Simulation summary

CsOsF6 [R-3] by AM05 → largest spin moment on one atom 2.165 μB
CsRbIn2Cl6 [Cm] by DFT-PBEsol → static permittivity 5.6
lithium gallium sulfide [I-42d] by DFT-PBEsol → energy of formation -1.05 eV/atom
IrAl7 [Cmmm] by HISS → volume 15.0 Å³/atom
Cd6Se2TeS3 [P1] by DFT-PBEsol → bulk modulus 54 GPa
ZrSSe [R-3m] by r²SCAN+D3(BJ) → calculated smallest direct gap 1.533 eV
Ta8SiGe3 [P422] by MACE-MPA-0 (machine-learned potential) → elastic constant C44 100.6 GPa, Poisson's ratio (Hill average) 0.337, longitudinal speed of sound in a polycrystal 5.076 km/s, transverse speed of sound in a polycrystal 2.518 km/s, elastic Debye temperature 329.2 K
LaSc3S4 [Pm-3m], +1.5% biaxial strain in the (001) plane, other dimensions held by hybrid DFT (HSE06) → density of states within about 0.2 eV of the Fermi level 0.485 states/eV per atom, energy relative to the unstrained cell 7.015 meV/atom, mean in-plane stress, positive in tension 3.589 GPa
AuAg2 [C2/m], -0.75% biaxial strain in the (001) plane by EAM (force field) → volume 16.9 Å³/atom
TaSi2C3 [P3m1] by PET-OMat-S (machine-learned potential) → lowest optical phonon at the zone centre (negative if imaginary) 111.0 cm⁻¹
TiCr2 [Fd-3m] by DFT (LDA) (remark: without LO-TO splitting) → top optical phonon 443 cm-1
RbKBr2 [R-3m] by GW (G0W0@r²SCAN) → calculated smallest direct gap 7.168 eV
Ti2HfNbC4 [P4mm] by OFR2 → density of states within about 0.2 eV of the Fermi level 0.241 states/eV per atom
Ga5PAs4 [I-4] by DFT (r2SCAN) (remark: without LO-TO splitting) → top optical phonon 353 cm-1
AgZn2AlTe4 [I-42m], at 1.5 GPa by HSEsol → volume 28.1 Å³/atom
In3GaSe4 [R3m], +3% biaxial strain in the (0001) plane by r²SCAN+D3(BJ) → calculated band gap 0.24 eV
PbCdSSe [P3m1] by DFT (r2SCAN) (remark: without LO-TO splitting) → top optical phonon 290 cm-1
Al2PSb [P3m1], +1.5% uniaxial strain along [11-20] by revPBE0 → calculated band gap 1.53 eV
LiCu3TiTe4 [P-43m] by PET-MAD-S 1.6 (machine-learned potential) → longitudinal speed of sound in a polycrystal 3.169 km/s, transverse speed of sound in a polycrystal 1.509 km/s, elastic Debye temperature 172.5 K
Co2NiPt3Cu6 [C2/m] by DFT-PBEsol → energy of formation 0.04 eV/atom
RaMgPH [P3m1], -1% biaxial strain in the (0001) plane by DFT-PBEsol → volume 21.7 Å³/atom
CaC2-type barium peroxide, -4.5% biaxial strain in the (110) plane by hybrid DFT (HSE06) → calculated band gap 3.72 eV
RbKH2 [R3m] by DFT-PBEsol → elastic constant C13 3.76 GPa, elastic constant C33 35.83 GPa, elastic constant C44 7.14 GPa, Poisson's ratio (Hill average) 0.226, longitudinal speed of sound in a polycrystal 3.368 km/s, transverse speed of sound in a polycrystal 2.004 km/s
ZnInAlS4 [I-4] by PET-OMAD-S (machine-learned potential) (remark: without LO-TO splitting) → top optical phonon 434 cm-1